r2SCAN meta-GGA predicts that ReRbO$_3$S in P2$_1$/c has a shortest Re–O distance of 1.73 Å, a shortest Re–S distance of 2.15 Å and a shortest Rb–O distance of 2.90 Å.
r2SCAN meta-GGA predicts that Co$_2$UGe$_2$ in C2/m has a shortest Co–Ge distance of 2.30 Å and a shortest U–Co distance of 2.91 Å.